DFT results

Nb3Co8Pt intermetallic in #156, under an applied pressure of 6 GPa
functional: r2SCAN
a: 4.709 Å
unit-cell parameter c: 7.738 Å
theoretical density: 10.56 g/cm^3
mean NN distance: 2.462 Å
minimum first-shell coordination distance d_min of Pt: 2.738 Å
maximum distance from Pt to its first-shell neighbors: 2.860 Å

rubidium potassium sulfide RbKS5 in #8, at the lattice parameters of RbKSe5
functional: HSE06
electron effective mass m*: 1.25 m₀

Pt7Pd intermetallic in #225
functional: OFR2
average volume per atom: 15.0 Å3/atom

niobium ruthenium aluminum carbide Nb4RuAlC2 in #187
functional: SCAN
density of electronic states g(E) within roughly 0.2 eV on either side of the Fermi level: 0.445 states/eV per atom

Cl2NbSe2, two-dimensional (2D) nanosheet, in-plane uniaxial ε = +2%, ⊥ shortest lattice translation, other dimensions kept constant
functional: HSE12
electron affinity χ: 3.69 eV

aluminum titanium carbide AlTi2C in #65
functional: r2SCAN
average volume per atom: 14.1 Å3/atom

lithium zinc indium selenide LiZnInSe3 in #8
functional: MACE-MPA-0+D3(BJ) (machine-learned potential)
bulk modulus B_0: 45 GPa

TaNb4Mo5 intermetallic in #123
functional: r2SCAN+rVV10
calculated bandgap: 0.00 eV

molybdenum telluride Mo3Te4 in #148, +1.6% biaxial strain in (11-20), no Poisson relaxation
functional: PET-MAD-S 1.6 (machine-learned potential)
total energy per atom referenced to zero strain: 2.998 meV/atom
average in-plane stress (σ_xx + σ_yy)/2 (tensile > 0): 1.061 GPa

Ti2Nb2WRu3 intermetallic in #107
functional: MS-PBEl
density of electronic states g(E) within roughly 0.4 eV on either side of the Fermi level: 0.545 states/eV per atom

TiFe3 in Pm-3m
functional: MS-B86bl
remark: doubtful
magnetic moment per atom: 1.44 Bohr magnetons per atom

Sr2AgMg intermetallic in #11
functional: r2SCAN
density of electronic states g(E) within roughly 0.2 eV on either side of the Fermi level: 0.756 states/eV per atom
Voigt–Reuss–Hill shear modulus: 7.37 GPa
polycrystalline Young's modulus (Hill): 19.97 GPa
Voigt-Reuss-Hill Poisson ratio ν_VRH: 0.354
polycrystalline longitudinal sound velocity: 3.018 km s⁻¹
isotropic aggregate V_S: 1.433 km s⁻¹

rubidium scandium telluride RbSc5Te8 in #12, under uniaxial strain of -1% in the [100] direction
functional: HSE06
calculated minimum vertical band gap: 1.276 eV

lithium bismuth sulfide Li3BiS4 in #139
functional: HSE06
density of electronic states g(E) within roughly 0.2 eV on either side of the Fermi level: 0.456 states/eV per atom

NbMnRhAl intermetallic in #216
functional: r2SCAN+rVV10
formation energy per atom: -0.50 eV per atom

Zr5Si4 in R-3m, +0.75% biaxial strain in the (0001) plane
functional: SG4
density of electronic states g(E) within roughly 0.2 eV on either side of the Fermi level: 0.358 states/eV per atom
average in-plane stress (σ_xx + σ_yy)/2 (tensile > 0): 0.586 GPa